crystal & space group & system & theory & remark & result \\
\hline
monoclinic hafnia & P21/c, No. 14 & (S_O + Sr_Hf) complex, charge -1, spin 1/2, on the O site with 3 Hf at a mean 2.08 Å, about C1 symmetry, nucleus: Hf with 7 O at 2.06 to 2.25 Å and 1 S at 2.73 Å, 2.73 Å from the atom with the most spin & r2SCAN on HSE06 geometries & this charge is never the stable one; the isotropic part lacks core polarization & isotropic hyperfine coupling constant of ¹⁷⁷Hf -11.2 MHz; dipolar ¹⁷⁷Hf hyperfine coupling constant T (A∥ = a_iso + 2T) 0.31 MHz \\
wurtzite GaN & P63mc & As on N's site next to Fe on Ga's site, charge -1, spin 2, about C1 symmetry, nucleus: Ga with 4 N at 1.90 to 1.96 Å, 3.23 Å from the atom with the most spin & DD-PBE0 on HSE06 geometries & - & ⁶⁹Ga quadrupole coupling constant -12.9 MHz; integrated spin magnetization in the atom's Voronoi volume 0.008 electrons \\
Rh(C2H4)(ads) → Rh(ads) + C2H4(ads) on Rh(100) & - & - & harmonic transition-state theory on r2SCAN+rVV10//rev-vdW-DF2 & the same calculation in rev-vdW-DF2 missed its lab check on barriers; an earlier saddle may be higher & decadic logarithm of the forward rate coefficient in s⁻¹ at 200 °C 9.3; decadic logarithm of the forward rate coefficient in s⁻¹ at 300 °C 9.8; decadic logarithm of the forward rate coefficient in s⁻¹ at 400 °C 10.2; lg(k_rev/s⁻¹) at 300 °C, site-normalised, unit coverages 10.5 \\
zinc-blende gallium phosphide & F-43m, No. 216 & Cu_Ga defect, charge 0, spin 1, about C3v symmetry, nucleus: Cu with 4 P at 2.27 to 2.32 Å, part of the defect and with the most spin & DD-PBE0 on HSE06 geometries & not checked against measurements; sensitive to the k-mesh; rough, as it's sensitive to the k-mesh & nuclear quadrupole coupling constant e²qQ/h of ⁶³Cu 41.3 MHz \\
amorphous In-Ga-Zn oxide (In:Ga:Zn = 3:1:1) & - & O atom (bonded to 3 In and 1 Ga; 3.21 Å from the defect) at an O vacancy (charge 0; the missing O was bonded to 4 In; nearest metals In at 1.8 Å, In at 2.1 Å, In at 2.4 Å, In at 2.6 Å and In at 3.8 Å) & DFT (r2SCAN) & not checked against measurements; a learned potential made the glass; with the core hole its sign may differ & O 1s BE shift (initial state only) vs. mean O BE of the defect-free film -0.06 eV; O 1s binding energy shift in the initial-state approximation, relative to the same atom without the defect -0.13 eV \\
rutile (titanium dioxide) & - & Hg_Ti defect, N↑ − N↓ equivalent to 0 μB at q = 0 and 1 μB at q = -1, higher-lying local minimum at q = 0 & HISS & one charge is never the lowest (negative U); depends on the cell's size; such values missed their lab check & vertical emission energy for recombination of a conduction band electron with the defect in charge state 0 1.76 eV; optical ionization energy (vertical) for electron detrapping from charge -1 4.05 eV \\
V_O filled by one H in amorphous Sn-Zn-O, Sn:Zn = 1:2 & - & Zn–H–Sn bridge in charge state -1, Zn–H 1.72 Å, H–Sn 1.87 Å, min. H···O separation 2.63 Å & DFT (r2SCAN) & a learned potential made the glass; this method's wavenumbers just missed their lab check & highest-frequency H vibrational mode (harmonic) 1508 cm⁻¹; q_Bader(H) -0.45 e \\
HfO2:Na (Pca2₁, 6.25% cation-site substitution, 4.69% of O sites vacant for charge balance) & - & zero stress, single Hf30Na2O61 SQS, single domain, axis 1 ∥ long axis, axis 3 ∥ P (fluorite reference) & DFT (LDA) & not checked against measurements; the polar phase is strongly distorted; functionals disagree widely & e33 0.74 C m⁻² \\